Computed values

Calculations on WSiC2 (P3m1) (-2.4% (0001) biaxial strain) with SevenNet-l3i5 (machine-learned potential) yield an atomic volume of 11.2 Å^3/atom.

Calculations on rutile titanium(IV) oxide with GFN1-xTB (tight binding) yield a lowest q = 0 optical phonon frequency ν_opt (minus sign if imaginary) of -175.0 cm⁻¹.